When Mo on Sc's site in ScAl (space group Pm-3m) (rich limits set by the pure elements or spontaneous vacancies, ignoring other compounds) is calculated with optB86b-vdW on r2SCAN geometries (remark: not checked against measurements), the dissolution energy of Mo from bulk Mo (Sc-rich) is 1.76 eV and the dissolution energy of Mo from bulk Mo (Al-rich) is 0.81 eV.

We ran HSE06 ΔSCF on an added O atom (bonded to 1 H at 0.96 Å and 1 Si at 1.62 Å with an angle of 118°; 2.7 Å into the amorphous SiO2 from the interface) at a Si dangling bond (backed by three O) with added OH (charge 0; 2.6 Å into the amorphous SiO2 from the interface) in a stack of SiO$_2$/Si(001) interface (remark: atoms' shifts narrowly missed their lab check; one small model of the interface) and found that its O 1s core-level shift with respect to the mean binding energy in the interior of a-SiO$_2$ without the defect is 0.30 eV.

When interstitial B near the interface of HfO2/SiO2 on Si(001) (model 2) (0.0 Å into the amorphous SiO2 from interface 3, the second interface of SiO2 with HfO2, bonded to 2 O at charge +3, bonded to 2 Hf + 1 O at charge -1) is calculated with DFT-HSE06 (remark: one site in one model; one charge is only metastable; a lower electronic state wasn't relaxed; a little of the charge lies in the stack's own bands; has a partly filled orbital; this method missed its lab check), the E(0/-1) − E$_V$, with E$_V$ of Si is 1.55 eV, the energy from the 0/-1 defect level up to the conduction band minimum of silicon is -0.42 eV, the 0/-1 trap level above the valence band edge of amorphous HfO$_2$ is 4.29 eV, the thermodynamic transition level (0/-1), energy below the conduction band minimum of amorphous HfO$_2$ is 1.26 eV, the 0/-1 trap level above the valence band edge of amorphous SiO$_2$ is 5.13 eV and the thermodynamic transition level (0/-1), energy below the conduction band minimum of amorphous SiO$_2$ is 2.34 eV.

When a shorted capacitor of polar (Pca21) ZrO2 (001) between Mo(110) electrodes (8 cation planes thick, bcc Mo strained to fit the film, abrupt single-domain model, polarization counted from cubic fluorite, with 1/2 O removed and 1/2 F added for each outermost cation at its top interface, at the top electrode) is calculated with RPBE on r2SCAN+rVV10 geometries (remark: the same calculation in r2SCAN+rVV10 missed its lab check; includes any change in the interface's bonding), the ΔΦ$_B$ for electrons (P away from electrode − P toward electrode) is -0.22 eV.